| Formula | System | Method | Remark | Result |
|---|---|---|---|---|
| nitrogen-doped 2H-WS2 (P63/mmc) at a doping concentration of 2.3×10²¹ cm⁻³ (6.25% of S sites) | neutral impurities arranged periodically in the bulk layered host, at the pure host's r2SCAN+rVV10 lattice constants | r2SCAN+rVV10 | not checked against measurements | direction-averaged linear strain of the lattice at zero stress -0.389 %; Δc/c upon cell relaxation -0.407 %; lattice strain perpendicular to the c axis upon cell relaxation -0.380 %; linear lattice dilation per unit dopant density -1.69 Å^3; computed ΔE_g from dopant-induced strain only -0.016 eV |
| Al2Me6 adsorbed on bare Cu(111) | undissociated, 1.14 molecules/nm² | r2SCAN+rVV10 | this method missed its lab check | adsorption energy E_ads (negative = exothermic) -0.75 eV |